Calculated properties

cubic Mg₂NSc₆ [Fm3̄m, #225] | r2SCAN meta-GGA | Poisson's ratio (Voigt–Reuss–Hill average): 0.211 | longitudinal acoustic velocity (polycrystalline average): 6.660 km/s | isotropic aggregate V_S: 4.030 km/s | Debye characteristic temperature from elastic data: 478.9 K